Simulation summary

Q: What does HSE06 give for a (001)-oriented surface of Fe₃N₂ (No. 62) (film 16.5 angstroms in thickness)?
A: The magnetic moment per atom is 1.9 μ_B/atom.

Task: estimate the PBEsol result for the (001) surface of LiFeSn2O6 (C2/c) (5.5 Å film) (remark: not the ground state).
Answer: magnetic moment per atom 0.5 μ_B/atom

Q: What does PBEsol give for AcCuTeO₆ (No. 149)?
A: The magnetic moment per atom is 0.2 μ_B/atom.

Q: What does HSE06 give for LiAgPbMnCl6 (R3)?
A: The magnetic moment per atom is 0.5 μ_B/atom.